Computed values

crystal & symmetry & case & theory & bulk elastic modulus [GPa] \\
\hline
IrOsTi$_{2}$ & #225 & spin polarization neglected & DFT (r2SCAN) & 251 \\
PtK$_{2}$S$_{2}$ & #71 & - & DFT (r2SCAN) & 40 \\
YTlCs$_{2}$F$_{6}$ & #225 & - & DFT (r2SCAN) & 35 \\
FeTiSi & #189 & - & DFT (r2SCAN) & 158 \\
cesium europium bromide & #62 & - & r2SCAN+rVV10 & 20 \\
Al$_{3}$Fe$_{4}$CoO$_{12}$ & #146 & - & r2SCAN+U & 226 \\
Nb$_{9}$O$_{18}$I$_{10}$ & #12 & - & r2SCAN+rVV10 & 21 \\
KAuTe4 & P2/c & - & r2SCAN+rVV10 & 18 \\
Mo$_{2}$NaO$_{4}$ & #62 & - & r2SCAN+rVV10 & 180 \\
Zn2NiO4 & Imma & - & DFT (PBE) & 152 \\
U$_{2}$NaBr$_{6}$ & #147 & - & r2SCAN+rVV10 & 37 \\
In$_{2}$EuLi$_{2}$Ge$_{2}$ & #166 & - & r2SCAN+rVV10 & 49 \\